Simulation summary

anatase TiO2 with 1 In for Ti and 1 interstitial Li in 16 formula units, lowest arrangement found, stress-free, space group Pm, the ideal anatase cell's axes a ≤ b | PBEsol on r2SCAN+rVV10 geometries (remark: not checked against measurements; functionals give different space groups) | mean Born effective charge Z*aa of O: -3.16 e | mean O BEC along b: -3.14 e | average Born effective charge of O along the c axis: -2.78 e | mean Born effective charge Z*aa of Li: 0.95 e | mean Li BEC along b: 0.92 e | average Born effective charge of Li along the c axis: 0.97 e